Computed values

a single Ni adatom at a close-packed step on Ni(100) was studied in transition-state theory on RPBE (remark: the same calculation in r2SCAN+rVV10 missed its lab check on barriers), where its per-path rate constant for interlayer hopping down the step at 25 °C equals 0.00016 s⁻¹, its per-path rate constant for interlayer hopping down the step at 100 °C equals 0.32 s⁻¹, its per-path rate constant for interlayer hopping down the step at 250 °C equals 1800 s⁻¹ and its per-path rate constant for interlayer hopping down the step at 400 °C equals 220000 s⁻¹.
Ta in an interstitial position (Taᵢ) in zincblende gallium monoarsenide (charge +2, spin 3/2, about Td symmetry, nucleus: Ga with 4 As at 2.37 to 2.54 Å and 1 Ta at 2.68 Å, 2.68 Å from the atom with the most spin, mean of 4 alike) was studied in PBEsol on HSE06 geometries, where its spin density integrated over the atom's Voronoi cell equals 0.066 electrons.
Within RPBE on r2SCAN geometries, Cd on Hf's site in HfN [Fm-3m] (remark: not checked against measurements) is found to have a dissolution energy of Cd with elemental bulk Cd and Hf as reference states of 4.29 eV.
A substitutional Sc impurity at the Zr site adjacent to an O vacancy (Sc_Zr–V_O) in monoclinic zirconium oxide (in its lowest form at each charge) was studied in hybrid DFT (HSE06) (remark: not checked against measurements), where its shift of the defect formation energy on -1.5% hydrostatic volume change, q = +1, Fermi level pinned at the valence band maximum equals -26 meV, its shift of the defect formation energy on +1.5% hydrostatic volume change, q = +1, Fermi level pinned at the valence band maximum equals 13 meV, its E_form(ε_biax = -2%) − E_form(ε_biax = 0), (001) plane, q = +1, E_F = E_V equals -147 meV, its E_form(ε_biax = +2%) − E_form(ε_biax = 0), (001) plane, q = +1, E_F = E_V equals 21 meV, its ΔE_f (q = +1, E_F = E_VBM) at -1% strain under uniaxial stress along [100] equals -20 meV and its ΔE_f (q = +1, E_F = E_VBM) at +1% strain under uniaxial stress along [100] equals 16 meV.
Within PBEsol on HSE06 geometries, a substitutional Ga impurity at the Al site adjacent to a substitutional Li impurity at the Al site (Ga_Al–Li_Al) in 2H-aluminium nitride (charge -1, spin 1/2, about Cs symmetry, nucleus: N with 4 Al at 1.89 to 1.91 Å, 2.88 Å from the atom with the most spin, mean of 2 alike) is found to have an isotropic part of the nitrogen-14 hyperfine tensor of 2.68 MHz, a dipolar hyperfine coupling T of ¹⁴N (A∥ = A_iso + 2T) of 2.52 MHz, a ¹⁴N nuclear quadrupole coupling constant of 0.20 MHz and a spin density integrated over the atom's Voronoi cell of 0.047 electrons.
polar orthorhombic (Pca21) Hf₀.₂₅Zr₀.₇₅O₂ with Si on 3.12% of the cation sites (stress-free, one quasi-random Zr24Hf7SiO64 cell, single domain, axis 1 the long one and 3 along the polarization as counted from fluorite) was studied in hybrid DFT (HSE06) (remark: not checked against measurements), where its piezoelectric strain constant d33 equals -2.2 pm/V, its piezoelectric strain constant d31 equals -6.4 pm/V, its piezoelectric strain constant d32 equals -1.9 pm/V, its piezoelectric strain constant d15 equals -8.1 pm/V, its piezoelectric strain constant d24 equals 8.9 pm/V and its effective piezoelectric coefficient d33,f of a clamped film along c equals -4.13 pm/V.
Within optB88-vdW on rev-vdW-DF2 geometries, an ordered monolayer of the phosphonic acid C18H39O3P (R-PO(OH)2 → RPO3H* + H*, R = octadecyl, H* on a surface anion) on bare tetragonal SrTiO3(001), TiO2-ended (remark: not checked against measurements; a small difference, which magnifies errors) is found to have a grafting energy per additional molecule between grafting densities of 2.20 and 3.30 nm⁻² (negative = favourable) of -6.1 eV and a grafting energy per additional molecule between grafting densities of 3.30 and 4.95 nm⁻² (negative = favourable) of -3.2 eV.
Sb on Ga's site in zinc-blende GaSb [F-43m] (in its lowest form at each charge) was studied in hybrid DFT (HSE06) (remark: not checked against measurements), where its shift of the defect formation energy on -1.5% hydrostatic volume change, q = +1, Fermi level pinned at the valence band maximum equals 108 meV, its shift of the defect formation energy on +1.5% hydrostatic volume change, q = +1, Fermi level pinned at the valence band maximum equals -104 meV, its E_form(ε_biax = -2%) − E_form(ε_biax = 0), (001) plane, q = +1, E_F = E_V equals 237 meV, its E_form(ε_biax = +2%) − E_form(ε_biax = 0), (001) plane, q = +1, E_F = E_V equals -29 meV, its ΔE_f (q = +1, E_F = E_VBM) at -1% strain under uniaxial stress along [110] equals 96 meV and its ΔE_f (q = +1, E_F = E_VBM) at +1% strain under uniaxial stress along [110] equals -11 meV.
(Nd, Al) co-substituted perovskite SrTiO₃ (6 Nd on Sr sites and 6 Al on Ti sites per 8 formula units) (one quasi-random cell, stress-free) was studied in r2SCAN+rVV10 (remark: not checked against measurements), where its energy measured from the phase-separated perovskites 0.25 SrTiO₃ + 0.75 NdAlO₃ equals 73.1 meV per formula unit.
Within DFT (LDA), perovskite-type LaLuO₃ ((110) film at 0% biaxial strain, space group P-1) (remark: not checked against measurements) is found to have an E(strained) − E(stress-free) of 7.7 meV per formula unit and an avg. in-plane stress (tensile +, compressive −) of -0.1 GPa.
Within CCSD(T)//ωB97X-D3(BJ), the abstraction reaction Al(C₂H₅)₃ + H → Al(C₂H₄)(C₂H₅)₂ + H₂ in the gas phase (remark: the same calculation in ωB97M-V missed its lab check on activation energies) is found to have an activation enthalpy at 298 K relative to the separated reactants on the doublet surface of 12.9 kJ/mol.
a MoS₂ 6-layer with stacking sequence AbA/BcB/AbA/CaC/AbA/BcB (sites lettered from the bottom, anions in capitals) was studied in rev-vdW-DF2 (remark: not checked against measurements), where its in-plane lattice constant held at the single-layer value equals 3.163 Å, its ΔV (top vacuum − bottom vacuum) equals -63.3 mV and its P_2D (out of plane, positive upward) equals -0.560 pC/m.
Within hybrid DFT (HSE06), Si on Hf's site next to Ta on Hf's site in monoclinic HfO2 [P21/c] (in its lowest form at each charge) (remark: not checked against measurements) is found to have a relaxation volume in charge state 0 of -0.9 Å³.
Within hybrid DFT (HSE06), a substitutional Cl impurity at the C site adjacent to a substitutional Mg impurity at the Si site (Cl_C–Mg_Si) in 4H-carborundum (in its lowest form at each charge) (remark: not checked against measurements) is found to have a shift of the defect formation energy on -1.5% hydrostatic volume change, q = -1, Fermi level pinned at the valence band maximum of 390 meV, a shift of the defect formation energy on +1.5% hydrostatic volume change, q = -1, Fermi level pinned at the valence band maximum of -386 meV, an E_form(ε_biax = -2%) − E_form(ε_biax = 0), (001) plane, q = -1, E_F = E_V of 829 meV, an E_form(ε_biax = +2%) − E_form(ε_biax = 0), (001) plane, q = -1, E_F = E_V of -1078 meV, a change in defect formation energy at -1% strain under uniaxial stress along [100] for charge state -1, most favorable orientation, Fermi level at the VBM of 73 meV and a change in defect formation energy at +1% strain under uniaxial stress along [100] for charge state -1, most favorable orientation, Fermi level at the VBM of -292 meV.
Within r2SCAN+rVV10 on rev-vdW-DF2 geometries, an ordered monolayer of the carboxylic acid C12H22O2 (R-COOH → RCOO* + ½ H2, R = undec-10-enyl) on clean silver (111) surface (remark: not checked against measurements; a small difference, which magnifies errors) is found to have a grafting energy per additional molecule between grafting densities of 3.97 and 4.63 nm⁻² (negative = favourable) of -1.1 eV and a grafting energy per additional molecule between grafting densities of 4.63 and 5.56 nm⁻² (negative = favourable) of -1.9 eV.
Within ωB97X-D3(BJ), the gas-phase protolysis NiCp2 + CH3CH2OH → Ni(CH3CH2O)Cp + CpH is found to have a triplet-path activation entropy from the free reactants (298 K, 1 bar) of -154.6 J/(mol K) and a zero-point energy contribution to the activation enthalpy relative to the separated reactants on the triplet pathway of -8.9 kJ/mol.
Mo on Al's site in IrAl [Pm-3m] was studied in optB86b-vdW on r2SCAN geometries (remark: not checked against measurements), where its dissolution energy of Mo with elemental bulk Mo and Al as reference states equals 3.61 eV.
Interstitial Ni in α-Al2O3 [R-3c] (net spin 0 μB at charge 0 and 1 μB at charge -1) was studied in hybrid DFT (HSE06) (remark: one charge is never the lowest (negative U); from an extrapolated curve; such barriers missed their lab check, and real ones can be far lower), where its classical activation energy for electron capture at charge 0, from the CC diagram equals 0.35 eV and its activation barrier for capture of an electron at charge 0, Marcus model equals 0.34 eV.
Within r2SCAN molecular dynamics, the recoil ejection of F from the surface of Si(110) with an on-top H monolayer (one per top Si) in which F replaces H at an areal density of 9.6 nm⁻² (kick along the outward normal to the F atom, which has 1 F-Si bond to the surface and lies 0.05 Å below the highest atom, 1.25 nm² cell at 0 K, one trajectory after a recoil of 7.238 eV) is found to have a spin moment inside the atomic spheres of the fluorine at 6.52 fs of 0.00 μB, a spin moment inside the atomic spheres of the fluorine at 14.16 fs of 0.00 μB, a spin moment inside the atomic spheres of the fluorine at 23.58 fs of 0.00 μB, a spin moment inside the atomic spheres of the fluorine at 35.4 fs of 0.48 μB, a spin moment inside the atomic spheres of the fluorine at 49.9 fs of 0.57 μB and a spin moment inside the atomic spheres of the fluorine at 70.04 fs of 0.61 μB.
Within DFT (r2SCAN), a Zn atom (bonded to 4 O; 2.62 Å from the defect) at interstitial H (charge -1; as a hydroxyl; nearest metals Zn at 2.6 Å, Zn at 2.6 Å, Zn at 2.6 Å, Ga at 2.7 Å and Zn at 2.7 Å) in amorphous multicomponent oxide with In, Ga and Zn cations in a mole ratio of 1:3:6 (remark: such values missed their lab check; a learned potential made the glass; metals trap two of the electrons, and in HSE06 such forms are almost never as stable as charge +1; includes a lasting rearrangement of the glass) is found to have a ⁶⁷Zn quadrupolar coupling constant C_Q of -23.7 MHz and a quadrupolar asymmetry parameter η_Q of 0.15.
An ordered monolayer of the phosphonic acid C12H27O3P (R-PO(OH)2 → RPO3H* + ½ H2, R = dodecyl) on uncoated θ-TaN(0001) whose outermost layer is Ta (3.36 molecules per nm², 1 per cell) was studied in rev-vdW-DF2 (remark: a packing that reacted further is lower, so the layer may not last), where its gauche defect count of the molecular tails equals 0 per cell, its average number of bonds to the surface equals 3 per molecule and its average distance from the adsorbate's O to the surface Ta atoms it is bonded to equals 2.27 Å.
Within r2SCAN+rVV10, Zn₀.₆₇Mg₀.₃₃O:Li (rock salt, 4.17 cation% Li, 2.08% of O sites vacant for charge compensation) (stress-free, one quasi-random Zn30Mg16Li2O47 cell) is found to have an effective coordination of O atoms of 5.9 and a mean bond length of oxygen atoms of 2.109 Å.
A C atom (bonded to H, 2 C and Mg; one of 10 alike) of intact adsorbed MgCp2 on β-Si3N4(0001) with 6.0 OH and 6.0 NH per nm² (coverage 0.67 per nm²) was studied in PBEsol ΔSCF on r2SCAN+rVV10 geometries (remark: its lab check passed, but had no case like this; the surface is metastable, as it has a lower form), where its C 1s core-level binding energy (CLBE, from the surface's pre-adsorption vacuum level, aligned to one measured peak) equals 288.96 eV.
Within binary-encounter-Bethe (BEB) theory on G0W0 levels//ωB97X-D3(BJ), gaseous HfS (name: hafnium monosulfide) (remark: not checked against measurements) is found to have a total electron ionization cross section at 8 eV of 0.157 Å², a total electron ionization cross section at 10 eV of 1.09 Å², a total electron ionization cross section at 12 eV of 2.78 Å², a total electron ionization cross section at 15 eV of 4.96 Å², a total electron ionization cross section at 20 eV of 7.38 Å² and a total electron ionization cross section at 30 eV of 9.82 Å².
The adsorbed product of the step O-H* + Si2Cl6 → O-Si(SiCl3)Cl2* + HCl (SiCl3 = trichlorosilyl) on hydroxylated rutile SnO₂(110), 4.7 OH_t and 4.7 OH_b per nm² (coverage 0.78 per nm²) was studied in r2SCAN on r2SCAN+rVV10 geometries (remark: the product may have lower forms), where its E_vac(with adsorbate) − E_vac(without adsorbate) equals 0.31 eV.
An O atom (neighbours In at 2.22 Å (which has 5 O), In at 2.24 Å (5 O), Ga at 2.24 Å (5 O), In at 2.30 Å (5 O); 2.42 Å from the defect) at an O vacancy (charge +2; the missing O was bonded to 2 In and 1 Ga; nearest metals In at 1.9 Å, In at 2.3 Å, Ga at 2.6 Å, Ga at 3.1 Å and In at 3.2 Å) in amorphous oxide of In and Ga in the atomic ratio 1:1 was studied in LAK on r2SCAN geometries (remark: such values missed their lab check; a learned potential made the glass), where its nuclear quadrupole coupling constant C_Q of ¹⁷O equals -3.15 MHz and its quadrupolar asymmetry parameter η_Q equals 0.73.
A substitutional Ru impurity at the Al site (Ru_Al) in Al₃InP₄ [P4̄3m] (an ordered alloy) was studied in DD-RSH-CAM, where its zero-phonon transition energy for electron capture by the q = +1 defect equals 1.59 eV, its lattice relaxation energy for electron capture by the +1 charge state equals 0.23 eV, its mean phonon energy ħω for electron capture at q = +1 equals 36 meV, its lower limit on the Huang–Rhys factor for electron capture by a center of charge +1 equals 6.3, its classical ΔE_b for nonradiative electron capture at charge +1 equals 2.03 eV and its PL peak position for radiative electron capture by the +1 charge state equals 1.37 eV.
Hf₀.₅Zr₀.₅O₂ (polar orthorhombic Pca2₁) doped with Sr on 3.12% of the cation sublattice and charge-balanced by vacancies on 1.56% of O sites ((001) film at 0% biaxial strain, one quasi-random Zr16Hf15SrO63 cell, uniform polarization reversal with the polar and spacer layers swapping roles) was studied in DFT-PBEsol (remark: not checked against measurements), where its energy barrier to polarisation reversal, ΔE_b equals 56.0 meV per formula unit, its E_reversed − E_initial (dopants fixed in place) equals 19.7 meV per formula unit and its half the switched polarization along c equals 49.7 μC/cm2.
gaseous OPh (name: phenoxyl radical) was studied in G0W0@ωB97X-D3(BJ)//ωB97X-D3(BJ) (remark: not checked against measurements), where its E_B of occupied level 19 (numbered from the HOMO, degenerate levels grouped) equals 24.5 eV, its E_B of occupied level 20 (numbered from the HOMO, degenerate levels grouped) equals 26.9 eV, its E_B of occupied level 21 (numbered from the HOMO, degenerate levels grouped) equals 31.1 eV and its E_B of occupied level 22 (numbered from the HOMO, degenerate levels grouped) equals 31.7 eV.
La- and H-doped o-ZrO₂ (Pca2₁), La on 3.12% of cation sites and H on 1.56% of anion sites (stress-free, one quasi-random Zr31LaO63H cell) was studied in r2SCAN+rVV10, where its effective coordination of H atoms equals 2.8 and its mean bond length of hydrogen atoms equals 2.106 Å.
Within r2SCAN+rVV10, initially unpassivated niobium (110) surface with sulfur adsorbed to an areal density of 4.3 atoms/nm² (0.92 nm² cell) is found to have a q_Nb from Bader analysis before modification, averaged over surface Nb that will bond to 1 added S of -0.10 e, a mean net atomic charge (Bader) after modification, surface Nb with 1 added S neighbours of 0.20 e, a mean Nb–Nb back-bond length before modification, for back bonds that stay intact, surface Nb bonded to 1 of the added S of 2.827 Å and a mean bond distance from surface Nb carrying 1 added S to its back-bonded Nb neighbours, intact bonds, after modification of 2.819 Å.
the reaction H2* → 2 H* on Si-terminated tetragonal WSi2(112) precovered with 9.6 N per nm² (1.24 nm² cell) was studied in r2SCAN+rVV10//rev-vdW-DF2 (remark: not checked against measurements; the surface itself rearranges; the layer rearranges into a lower form than its reference; the layer has a lower arrangement that the search missed; may include a further rebuilding of the surface), where its Δ_rE for separately adsorbed species equals -2.71 eV.